orthorhombic In₅Ga₃ intermetallic [Pmmm], +2.25% shear strain between [001] and [010]
functional: GGA-PBEsol
shear stress: 0.037 GPa

L12 CuPt3 [Pm-3m], +3.6% shear strain between [110] and [001]
functional: LDA
remark: doubtful
shear stress: 4.441 GPa

orthorhombic PdAuSn₈ intermetallic [C222], +3.38% shear strain between [001] and [100]
functional: GGA-PBE
shear stress: 0.894 GPa

orthorhombic Rh₂Co₄CuAl₇ intermetallic [Amm2], +3.6% shear strain between [100] and [010]
functional: GGA-PBEsol
remark: doubtful
shear stress: 4.848 GPa